First-principles data

Within RPBE on rescaled r²SCAN geometries, a free-standing (111) nanofilm (thickness 0.71 nm) of Au (gold) (Fm-3m, no. 225) (3 atomic planes, ordered array of 6.8 O adatoms per nm² on the upper surface) (remark: not checked against measurements; partly reconstructed from the ideal cut) is found to have an adsorption energy per O atom relative to ½ O2 (negative = bound, no ZPE) of 0.40 eV.